First-principles data

Crystal; System; Functional; Remark; Impurity segregation energy with respect to the substitutional position in bulk Ru (negative = attractive) [eV]
P solute at the hcp Ru Σ7 (0001) twist grain boundary; lowest-energy interstitial site, one solute atom per 1.33 nm²; DFT (r2SCAN); this method missed its lab check; 0.02